Simulation summary

Compound & Symmetry & Theory & Result \\
\hline
Nd4As5Te3 & Pm & r2SCAN+rVV10 & signed spin polarisation of the current (majority +, minority −) 0.0 %; rms Fermi velocity 3.85 10⁵ m/s; minimum plasma frequency over all directions 1.34 eV; ρλ product 56.2 10⁻¹⁶ Ω m²; ρ0λ along the optimal transport axis 36.6 10⁻¹⁶ Ω m²; ρ0λ along the worst transport axis 94.8 10⁻¹⁶ Ω m² \\
Th2Al & I4/mcm & r2SCAN & signed spin polarisation of the current (majority +, minority −) 0.0 % \\
CsAuCl3 & P4/mbm & r2SCAN & signed spin polarisation of the current (majority +, minority −) 0.0 %; minimum plasma frequency over all directions 0.63 eV; highest plasma energy ħω_p calculated with r2SCAN 5.06 eV; ρλ product 55.4 10⁻¹⁶ Ω m²; ρ0λ along the optimal transport axis 19.1 10⁻¹⁶ Ω m²; rms Fermi velocity 9.93 10⁵ m/s \\
rhombohedral Pb3TlPt3Cs & R-3m & r2SCAN & signed spin polarisation of the current (majority +, minority −) 0.0 %; minimum plasma frequency over all directions 1.08 eV; plasma frequency maximized over polarization directions 3.24 eV; ρλ product 28.4 10⁻¹⁶ Ω m²; ρ0λ along the optimal transport axis 20.4 10⁻¹⁶ Ω m²; ρ0λ along the worst transport axis 129.1 10⁻¹⁶ Ω m² \\